{"compound": "cubic Sn₆SiO₈", "space_group": "F4̄3m", "method": "HSE06 hybrid DFT", "energy of formation [eV per atom]": -1.5}
{"compound": "hexagonal Cd₃Ti", "space_group": "P6₃/mmc", "method": "r2SCAN meta-GGA", "energy of formation [eV per atom]": 0.0}
{"compound": "monoclinic Al₄SrO₇", "space_group": "C2/c", "method": "HSE06 hybrid DFT", "energy of formation [eV per atom]": -3.2}
{"compound": "monoclinic TiAl₂O₅", "space_group": "C2/c", "experimental value": "TiAl2O5 (Cmcm): formation enthalpy = -2625.5 kJ/mol (298 K)", "method": "r2SCAN meta-GGA", "energy of formation [eV per atom]": -3.3}
{"compound": "monoclinic B₃AsO₆", "space_group": "C2/c", "method": "DFT (PBEsol)", "energy of formation [eV per atom]": -2.1}
{"compound": "cubic WHf₁₅C₁₆", "space_group": "Im3̄m", "method": "r2SCAN meta-GGA", "energy of formation [eV per atom]": -1.0}
{"compound": "SmNi4Si", "space_group": "Cmmm", "method": "r2SCAN meta-GGA", "energy of formation [eV per atom]": -0.6}
{"compound": "Na2ZnO2", "space_group": "P21/c", "experimental value": "Na2ZnO2 (phase not stated): formation enthalpy = -188 kcal/mol (298 K)", "method": "r2SCAN meta-GGA", "energy of formation [eV per atom]": -1.5}